{"formula": "amorphous InGaZnO₄", "case": "O atom (bonded to 1 In, 1 Ga and 1 Zn; 3.55 Å from the defect) at an O vacancy holding two H (charge +2; as one H on metal and a hydroxyl; the missing O was bonded to 2 In and 1 Ga; nearest metals Ga at 1.8 Å, In at 2.1 Å, In at 3.0 Å, Ga at 3.7 Å and Ga at 3.7 Å)", "xc": "r²SCAN", "remark": "not checked against measurements; a learned potential made the glass; without the cell's charged background, about 0.2 eV higher per unit of positive charge; with the core hole its sign may differ", "initial-state O 1s binding energy relative to the average for oxygen in the defect-free film [eV]": -0.23, "initial-state O 1s core-level binding energy shift relative to the same atom in the defect-free structure [eV]": 0.01}